Q: What does binary-encounter-Bethe (BEB) theory on Hartree-Fock orbitals with an ωB97M-V threshold give for gaseous SH(OEt) (name: ethoxohydridosulfur) (remark: not checked against measurements)?
A: The total electron-impact ionization cross section at 10 eV is 0.0979 Å², the total electron-impact ionization cross section at 12 eV is 0.455 Å², the total electron-impact ionization cross section at 15 eV is 1.31 Å², the total electron-impact ionization cross section at 20 eV is 3.43 Å², the total electron-impact ionization cross section at 30 eV is 6.77 Å² and the total electron-impact ionization cross section at 50 eV is 9.69 Å².

Q: What does binary-encounter-Bethe (BEB) theory on Hartree-Fock orbitals with an ωB97M-V threshold give for gaseous GaI3 (name: gallium triiodide) (remark: not checked against measurements)?
A: The total electron-impact ionization cross section at 10 eV is 0.0708 Å², the total electron-impact ionization cross section at 12 eV is 1.55 Å², the total electron-impact ionization cross section at 15 eV is 5.09 Å², the total electron-impact ionization cross section at 20 eV is 9.79 Å², the total electron-impact ionization cross section at 30 eV is 14.8 Å² and the total electron-impact ionization cross section at 50 eV is 17.6 Å².

Task: estimate the binary-encounter-Bethe (BEB) theory on Hartree-Fock orbitals with an ωB97M-V threshold result for gaseous SBr (name: sulfur monobromide) (remark: not checked against measurements).
Answer: total electron-impact ionization cross section at 10 eV 0.0488 Å², total electron-impact ionization cross section at 12 eV 0.454 Å², total electron-impact ionization cross section at 15 eV 1.48 Å², total electron-impact ionization cross section at 20 eV 3.42 Å², total electron-impact ionization cross section at 30 eV 5.69 Å² and total electron-impact ionization cross section at 50 eV 7.27 Å²

Task: estimate the binary-encounter-Bethe (BEB) theory on Hartree-Fock orbitals with an ωB97M-V threshold result for gaseous ZnMe(iBu) (name: isobutyl(methyl)zinc) (remark: not checked against measurements).
Answer: total electron-impact ionization cross section at 10 eV 0.191 Å², total electron-impact ionization cross section at 12 eV 0.604 Å², total electron-impact ionization cross section at 15 eV 2.12 Å², total electron-impact ionization cross section at 20 eV 5.76 Å², total electron-impact ionization cross section at 30 eV 11.1 Å² and total electron-impact ionization cross section at 50 eV 15.6 Å²

Q: What does binary-encounter-Bethe (BEB) theory on Hartree-Fock orbitals with an ωB97M-V threshold give for gaseous SeMe(CF3) (name: methyl(trifluoromethyl)selenium) (remark: not checked against measurements)?
A: The total electron-impact ionization cross section at 10 eV is 0.116 Å², the total electron-impact ionization cross section at 12 eV is 0.530 Å², the total electron-impact ionization cross section at 15 eV is 1.31 Å², the total electron-impact ionization cross section at 20 eV is 2.92 Å², the total electron-impact ionization cross section at 30 eV is 6.08 Å² and the total electron-impact ionization cross section at 50 eV is 9.21 Å².

Q: What does binary-encounter-Bethe (BEB) theory on Hartree-Fock orbitals with an ωB97M-V threshold give for gaseous ZnMe2(thf) (name: dimethyl(tetrahydrofuran)zinc) (remark: not checked against measurements)?
A: The total electron-impact ionization cross section at 10 eV is 0.215 Å², the total electron-impact ionization cross section at 12 eV is 0.702 Å², the total electron-impact ionization cross section at 15 eV is 2.29 Å², the total electron-impact ionization cross section at 20 eV is 6.34 Å², the total electron-impact ionization cross section at 30 eV is 12.7 Å² and the total electron-impact ionization cross section at 50 eV is 18.4 Å².

Task: estimate the binary-encounter-Bethe (BEB) theory on Hartree-Fock orbitals with an ωB97M-V threshold result for gaseous Ti(OMe)4 (name: tetramethoxotitanium) (remark: not checked against measurements; Hartree-Fock's electronic state may differ from DFT's).
Answer: total electron-impact ionization cross section at 10 eV 0.0416 Å², total electron-impact ionization cross section at 12 eV 0.452 Å², total electron-impact ionization cross section at 15 eV 1.96 Å², total electron-impact ionization cross section at 20 eV 5.61 Å², total electron-impact ionization cross section at 30 eV 12.1 Å² and total electron-impact ionization cross section at 50 eV 18.1 Å²

Task: estimate the binary-encounter-Bethe (BEB) theory on Hartree-Fock orbitals with an ωB97M-V threshold result for gaseous Mo(CO)4(PF3) (name: tetracarbonyl(trifluorophosphine)molybdenum) (remark: not checked against measurements; Hartree-Fock's electronic state may differ from DFT's).
Answer: total electron-impact ionization cross section at 10 eV 0.486 Å², total electron-impact ionization cross section at 12 eV 1.35 Å², total electron-impact ionization cross section at 15 eV 2.52 Å², total electron-impact ionization cross section at 20 eV 4.95 Å², total electron-impact ionization cross section at 30 eV 10.9 Å² and total electron-impact ionization cross section at 50 eV 17.0 Å²

Q: What does binary-encounter-Bethe (BEB) theory on Hartree-Fock orbitals with an ωB97M-V threshold give for gaseous Ga(O2CH)2 (name: bis(formato)gallium) (remark: not checked against measurements)?
A: The total electron-impact ionization cross section at 10 eV is 0.120 Å², the total electron-impact ionization cross section at 12 eV is 0.300 Å², the total electron-impact ionization cross section at 15 eV is 0.847 Å², the total electron-impact ionization cross section at 20 eV is 2.51 Å², the total electron-impact ionization cross section at 30 eV is 5.87 Å² and the total electron-impact ionization cross section at 50 eV is 9.35 Å².

Task: estimate the binary-encounter-Bethe (BEB) theory on Hartree-Fock orbitals with an ωB97M-V threshold result for gaseous Ir(OMe)2 (name: dimethoxoiridium) (remark: not checked against measurements; Hartree-Fock's electronic state may differ from DFT's; a ground state's spin is unsure).
Answer: total electron-impact ionization cross section at 10 eV 0.206 Å², total electron-impact ionization cross section at 12 eV 0.650 Å², total electron-impact ionization cross section at 15 eV 1.95 Å², total electron-impact ionization cross section at 20 eV 4.61 Å², total electron-impact ionization cross section at 30 eV 8.93 Å² and total electron-impact ionization cross section at 50 eV 12.8 Å²

Q: What does binary-encounter-Bethe (BEB) theory on Hartree-Fock orbitals with an ωB97M-V threshold give for gaseous PH2(vinyl) (name: vinylphosphine) (remark: not checked against measurements)?
A: The total electron-impact ionization cross section at 10 eV is 0.0444 Å², the total electron-impact ionization cross section at 12 eV is 0.652 Å², the total electron-impact ionization cross section at 15 eV is 1.75 Å², the total electron-impact ionization cross section at 20 eV is 3.82 Å², the total electron-impact ionization cross section at 30 eV is 6.73 Å² and the total electron-impact ionization cross section at 50 eV is 8.87 Å².

Task: estimate the binary-encounter-Bethe (BEB) theory on Hartree-Fock orbitals with an ωB97M-V threshold result for gaseous AlMe2(NH2) (name: amidodimethylaluminium) (remark: not checked against measurements).
Answer: total electron-impact ionization cross section at 10 eV 0.0935 Å², total electron-impact ionization cross section at 12 eV 0.685 Å², total electron-impact ionization cross section at 15 eV 1.88 Å², total electron-impact ionization cross section at 20 eV 4.71 Å², total electron-impact ionization cross section at 30 eV 8.50 Å² and total electron-impact ionization cross section at 50 eV 11.4 Å²

Q: What does binary-encounter-Bethe (BEB) theory on Hartree-Fock orbitals with an ωB97M-V threshold give for gaseous VO(OH)2 (name: dihydroxooxovanadium) (remark: not checked against measurements; its ionization threshold is unsure; Hartree-Fock's electronic state may differ from DFT's)?
A: The total electron-impact ionization cross section at 10 eV is 0.0538 Å², the total electron-impact ionization cross section at 12 eV is 0.225 Å², the total electron-impact ionization cross section at 15 eV is 0.621 Å², the total electron-impact ionization cross section at 20 eV is 2.03 Å², the total electron-impact ionization cross section at 30 eV is 4.44 Å² and the total electron-impact ionization cross section at 50 eV is 6.79 Å².

Q: What does binary-encounter-Bethe (BEB) theory on Hartree-Fock orbitals with an ωB97M-V threshold give for gaseous IrCl(CO)2 (name: dicarbonylchloroiridium) (remark: not checked against measurements; Hartree-Fock's electronic state may differ from DFT's)?
A: The total electron-impact ionization cross section at 10 eV is 0.0577 Å², the total electron-impact ionization cross section at 12 eV is 0.406 Å², the total electron-impact ionization cross section at 15 eV is 1.69 Å², the total electron-impact ionization cross section at 20 eV is 4.10 Å², the total electron-impact ionization cross section at 30 eV is 8.18 Å² and the total electron-impact ionization cross section at 50 eV is 11.9 Å².

Task: estimate the binary-encounter-Bethe (BEB) theory on Hartree-Fock orbitals with an ωB97M-V threshold result for gaseous MoBr4 (name: molybdenum tetrabromide) (remark: not checked against measurements; its ionization threshold is unsure; Hartree-Fock's electronic state may differ from DFT's).
Answer: total electron-impact ionization cross section at 10 eV 0.223 Å², total electron-impact ionization cross section at 12 eV 0.708 Å², total electron-impact ionization cross section at 15 eV 3.35 Å², total electron-impact ionization cross section at 20 eV 8.43 Å², total electron-impact ionization cross section at 30 eV 14.4 Å² and total electron-impact ionization cross section at 50 eV 18.6 Å²

Task: estimate the binary-encounter-Bethe (BEB) theory on Hartree-Fock orbitals with an ωB97M-V threshold result for gaseous InH2(SiMe3) (name: dihydrido(trimethylsilyl)indium) (remark: not checked against measurements).
Answer: total electron-impact ionization cross section at 10 eV 0.346 Å², total electron-impact ionization cross section at 12 eV 1.09 Å², total electron-impact ionization cross section at 15 eV 2.82 Å², total electron-impact ionization cross section at 20 eV 6.85 Å², total electron-impact ionization cross section at 30 eV 12.2 Å² and total electron-impact ionization cross section at 50 eV 16.3 Å²

Task: estimate the binary-encounter-Bethe (BEB) theory on Hartree-Fock orbitals with an ωB97M-V threshold result for gaseous TaO(NH2)3 (name: triamidooxotantalum) (remark: not checked against measurements; Hartree-Fock's electronic state may differ from DFT's).
Answer: total electron-impact ionization cross section at 10 eV 0.109 Å², total electron-impact ionization cross section at 12 eV 0.446 Å², total electron-impact ionization cross section at 15 eV 1.66 Å², total electron-impact ionization cross section at 20 eV 4.33 Å², total electron-impact ionization cross section at 30 eV 8.31 Å² and total electron-impact ionization cross section at 50 eV 11.8 Å²

Task: estimate the binary-encounter-Bethe (BEB) theory on Hartree-Fock orbitals with an ωB97M-V threshold result for gaseous Fe(OH)2 (name: dihydroxoiron) (remark: not checked against measurements; Hartree-Fock's electronic state may differ from DFT's).
Answer: total electron-impact ionization cross section at 10 eV 0.0378 Å², total electron-impact ionization cross section at 12 eV 0.206 Å², total electron-impact ionization cross section at 15 eV 0.817 Å², total electron-impact ionization cross section at 20 eV 2.10 Å², total electron-impact ionization cross section at 30 eV 4.14 Å² and total electron-impact ionization cross section at 50 eV 6.10 Å²

Task: estimate the binary-encounter-Bethe (BEB) theory on Hartree-Fock orbitals with an ωB97M-V threshold result for gaseous Ir(SiH3)(CO)4 (name: tetracarbonyl(silyl)iridium) (remark: not checked against measurements; Hartree-Fock's electronic state may differ from DFT's).
Answer: total electron-impact ionization cross section at 10 eV 0.254 Å², total electron-impact ionization cross section at 12 eV 0.899 Å², total electron-impact ionization cross section at 15 eV 2.47 Å², total electron-impact ionization cross section at 20 eV 5.46 Å², total electron-impact ionization cross section at 30 eV 11.5 Å² and total electron-impact ionization cross section at 50 eV 17.1 Å²

Q: What does binary-encounter-Bethe (BEB) theory on Hartree-Fock orbitals with an ωB97M-V threshold give for gaseous Y(SMe)3 (name: tris(methanethiolato)yttrium) (remark: not checked against measurements; Hartree-Fock's electronic state may differ from DFT's)?
A: The total electron-impact ionization cross section at 10 eV is 0.415 Å², the total electron-impact ionization cross section at 12 eV is 2.50 Å², the total electron-impact ionization cross section at 15 eV is 5.85 Å², the total electron-impact ionization cross section at 20 eV is 11.4 Å², the total electron-impact ionization cross section at 30 eV is 18.5 Å² and the total electron-impact ionization cross section at 50 eV is 23.6 Å².

Q: What does binary-encounter-Bethe (BEB) theory on Hartree-Fock orbitals with an ωB97M-V threshold give for gaseous pyrrole (remark: not checked against measurements)?
A: The total electron-impact ionization cross section at 10 eV is 0.462 Å², the total electron-impact ionization cross section at 12 eV is 1.19 Å², the total electron-impact ionization cross section at 15 eV is 2.14 Å², the total electron-impact ionization cross section at 20 eV is 4.19 Å², the total electron-impact ionization cross section at 30 eV is 7.44 Å² and the total electron-impact ionization cross section at 50 eV is 10.2 Å².

Task: estimate the binary-encounter-Bethe (BEB) theory on Hartree-Fock orbitals with an ωB97M-V threshold result for gaseous BCl2(acac) (name: (acetylacetonato)dichloroborane) (remark: not checked against measurements).
Answer: total electron-impact ionization cross section at 10 eV 0.0196 Å², total electron-impact ionization cross section at 12 eV 0.518 Å², total electron-impact ionization cross section at 15 eV 2.36 Å², total electron-impact ionization cross section at 20 eV 6.41 Å², total electron-impact ionization cross section at 30 eV 13.0 Å² and total electron-impact ionization cross section at 50 eV 19.0 Å²

Task: estimate the binary-encounter-Bethe (BEB) theory on Hartree-Fock orbitals with an ωB97M-V threshold result for gaseous GeMe3Br (name: bromotrimethylgermane) (remark: not checked against measurements).
Answer: total electron-impact ionization cross section at 10 eV 0.0723 Å², total electron-impact ionization cross section at 12 eV 0.807 Å², total electron-impact ionization cross section at 15 eV 2.67 Å², total electron-impact ionization cross section at 20 eV 6.59 Å², total electron-impact ionization cross section at 30 eV 11.8 Å² and total electron-impact ionization cross section at 50 eV 15.7 Å²

Task: estimate the binary-encounter-Bethe (BEB) theory on Hartree-Fock orbitals with an ωB97M-V threshold result for gaseous MoOCl2 (name: dichlorooxomolybdenum) (remark: not checked against measurements; Hartree-Fock's electronic state may differ from DFT's).
Answer: total electron-impact ionization cross section at 10 eV 0.0202 Å², total electron-impact ionization cross section at 12 eV 0.148 Å², total electron-impact ionization cross section at 15 eV 1.06 Å², total electron-impact ionization cross section at 20 eV 3.65 Å², total electron-impact ionization cross section at 30 eV 7.22 Å² and total electron-impact ionization cross section at 50 eV 10.2 Å²

Task: estimate the binary-encounter-Bethe (BEB) theory on Hartree-Fock orbitals with an ωB97M-V threshold result for gaseous SiH2I2 (name: diiodosilane) (remark: not checked against measurements).
Answer: total electron-impact ionization cross section at 10 eV 0.0919 Å², total electron-impact ionization cross section at 12 eV 1.29 Å², total electron-impact ionization cross section at 15 eV 3.83 Å², total electron-impact ionization cross section at 20 eV 7.55 Å², total electron-impact ionization cross section at 30 eV 11.7 Å² and total electron-impact ionization cross section at 50 eV 14.1 Å²

Q: What does binary-encounter-Bethe (BEB) theory on Hartree-Fock orbitals with an ωB97M-V threshold give for gaseous WBr5 (name: tungsten pentabromide) (remark: not checked against measurements; its ionization threshold is unsure; Hartree-Fock's electronic state may differ from DFT's)?
A: The total electron-impact ionization cross section at 10 eV is 0.298 Å², the total electron-impact ionization cross section at 12 eV is 1.18 Å², the total electron-impact ionization cross section at 15 eV is 4.34 Å², the total electron-impact ionization cross section at 20 eV is 10.5 Å², the total electron-impact ionization cross section at 30 eV is 17.7 Å² and the total electron-impact ionization cross section at 50 eV is 22.7 Å².

Task: estimate the binary-encounter-Bethe (BEB) theory on Hartree-Fock orbitals with an ωB97M-V threshold result for gaseous ReO(NH2) (name: amidooxorhenium) (remark: not checked against measurements; Hartree-Fock's electronic state may differ from DFT's).
Answer: total electron-impact ionization cross section at 10 eV 0.244 Å², total electron-impact ionization cross section at 12 eV 0.732 Å², total electron-impact ionization cross section at 15 eV 1.69 Å², total electron-impact ionization cross section at 20 eV 3.55 Å², total electron-impact ionization cross section at 30 eV 6.18 Å² and total electron-impact ionization cross section at 50 eV 8.34 Å²

Q: What does binary-encounter-Bethe (BEB) theory on Hartree-Fock orbitals with an ωB97M-V threshold give for gaseous PH(OMe) (name: hydrido(methoxo)phosphorus) (remark: not checked against measurements)?
A: The total electron-impact ionization cross section at 10 eV is 0.256 Å², the total electron-impact ionization cross section at 12 eV is 0.622 Å², the total electron-impact ionization cross section at 15 eV is 1.41 Å², the total electron-impact ionization cross section at 20 eV is 2.98 Å², the total electron-impact ionization cross section at 30 eV is 5.49 Å² and the total electron-impact ionization cross section at 50 eV is 7.55 Å².

Task: estimate the binary-encounter-Bethe (BEB) theory on Hartree-Fock orbitals with an ωB97M-V threshold result for gaseous Ir(O)H2 (name: dihydridooxoiridium) (remark: not checked against measurements; Hartree-Fock's electronic state may differ from DFT's).
Answer: total electron-impact ionization cross section at 10 eV 0.00888 Å², total electron-impact ionization cross section at 12 eV 0.189 Å², total electron-impact ionization cross section at 15 eV 0.866 Å², total electron-impact ionization cross section at 20 eV 2.49 Å², total electron-impact ionization cross section at 30 eV 4.85 Å² and total electron-impact ionization cross section at 50 eV 6.79 Å²

Q: What does binary-encounter-Bethe (BEB) theory on Hartree-Fock orbitals with an ωB97M-V threshold give for gaseous ZrCl2(NH2)2 (name: diamidodichlorozirconium) (remark: not checked against measurements; Hartree-Fock's electronic state may differ from DFT's)?
A: The total electron-impact ionization cross section at 10 eV is 0.00809 Å², the total electron-impact ionization cross section at 12 eV is 0.302 Å², the total electron-impact ionization cross section at 15 eV is 1.96 Å², the total electron-impact ionization cross section at 20 eV is 5.54 Å², the total electron-impact ionization cross section at 30 eV is 10.3 Å² and the total electron-impact ionization cross section at 50 eV is 14.1 Å².

Q: What does binary-encounter-Bethe (BEB) theory on Hartree-Fock orbitals with an ωB97M-V threshold give for gaseous Ge(vinyl)4 (name: tetravinylgermane) (remark: not checked against measurements)?
A: The total electron-impact ionization cross section at 10 eV is 0.139 Å², the total electron-impact ionization cross section at 12 eV is 1.40 Å², the total electron-impact ionization cross section at 15 eV is 4.02 Å², the total electron-impact ionization cross section at 20 eV is 8.79 Å², the total electron-impact ionization cross section at 30 eV is 16.0 Å² and the total electron-impact ionization cross section at 50 eV is 21.7 Å².

Task: estimate the binary-encounter-Bethe (BEB) theory on Hartree-Fock orbitals with an ωB97M-V threshold result for gaseous Mg(SMe)2 (name: bis(methanethiolato)magnesium) (remark: not checked against measurements).
Answer: total electron-impact ionization cross section at 10 eV 0.641 Å², total electron-impact ionization cross section at 12 eV 2.19 Å², total electron-impact ionization cross section at 15 eV 4.64 Å², total electron-impact ionization cross section at 20 eV 8.55 Å², total electron-impact ionization cross section at 30 eV 13.4 Å² and total electron-impact ionization cross section at 50 eV 16.6 Å²